## RbTlIn6Ga4O16 (P2/m)
DFT-r2SCAN results
D_calc: 7.11 g/cm³
energy relative to competing phases: 54 meV per atom
atomization energy per atom: 4.47 eV/atom

## PdCu2Be6 (R-3m)
r²SCAN+rVV10 results
D_calc: 5.79 g/cm³
energy relative to competing phases: 14 meV per atom
atomization energy per atom: 4.24 eV/atom
N(EF): 0.18 per eV per atom

## Ca3Ga (Pnma)
DFT-r2SCAN results
D_calc: 2.35 g/cm³
energy relative to competing phases: 20 meV per atom
atomization energy per atom: 2.58 eV/atom
N(EF): 0.37 per eV per atom

## Cu3OCl (Cmme)
r²SCAN+D4 results
D_calc: 4.95 g/cm³
energy relative to competing phases: 65 meV per atom

## Y2W3O12 (C2/c)
r²SCAN+U results
D_calc: 6.67 g/cm³
energy relative to competing phases: -12 meV per atom
experiment: Y2W3O12 (Pbcn): density = 4.4 g/cm³

## CsY5Ni4Bi4Te2 (P-3m1)
r²SCAN+rVV10 results
D_calc: 7.50 g/cm³
energy relative to competing phases: 28 meV per atom
atomization energy per atom: 4.55 eV/atom
N(EF): 0.03 per eV per atom

## PtAg (P-6m2)
DFT-PBEsol results
D_calc: 16.06 g/cm³
energy relative to competing phases: 13 meV per atom
N(EF): 0.41 per eV per atom

## Ba7Ca16BeBr48 (Cm)
r²SCAN0 results
D_calc: 3.43 g/cm³
energy relative to competing phases: 40 meV per atom

## nickel(II) tellurite (P63)
r²SCAN+U results
D_calc: 5.46 g/cm³

## Pb18Ti5TeO36 (Cm)
r²SCAN+rVV10 results
D_calc: 8.21 g/cm³
atomization energy per atom: 4.74 eV/atom

## Ba3PO2N2H (C2/c)
DFT-r2SCAN results
D_calc: 5.46 g/cm³
energy relative to competing phases: -7 meV per atom
atomization energy per atom: 4.81 eV/atom

## Li2La8Si6O24(O2) (P-6)
DFT-r2SCAN results
D_calc: 4.75 g/cm³
energy relative to competing phases: 49 meV per atom
atomization energy per atom: 6.56 eV/atom

## Sr3Zn2Ga2As2O5 (I4/mmm)
DFT-r2SCAN results
D_calc: 5.87 g/cm³
atomization energy per atom: 4.34 eV/atom
N(EF): 0.007 per eV per atom

## yttrium monoaluminate (P63cm)
DFT-r2SCAN results
D_calc: 4.67 g/cm³
energy relative to competing phases: 99 meV per atom
atomization energy per atom: 6.78 eV/atom
experiment: YAlO3 (perovskite, Pnma): density = 5.37 g/cm³ (single crystal)

## Cu2CdGeO4 (I-42m)
DFT-PBEsol results
D_calc: 6.22 g/cm³
energy relative to competing phases: 163 meV per atom
N(EF): 0.39 per eV per atom

## CaMgBe4N4 (P-3m1)
DFT-r2SCAN results
D_calc: 3.13 g/cm³
energy relative to competing phases: 59 meV per atom
atomization energy per atom: 5.00 eV/atom